rutile TiO2 (P42/mnm), point defect Cr_Ti, charge +1, spin 1/2, about C1 symmetry, nucleus: Ti with 6 O at 1.92 to 2.00 Å, 2.96 Å from the atom with the most spin
functional: HSE06
remark: hardly checked against measurements for such a metal
⁴⁷Ti hyperfine matrix eigenvalue with the smallest absolute value: -6.27 MHz
principal value of A(⁴⁷Ti) with the second-largest magnitude: -6.98 MHz
⁴⁷Ti principal hyperfine coupling constant (largest in magnitude): -8.40 MHz
core spin-polarisation contribution to the ⁴⁷Ti Fermi contact term: 0.21 MHz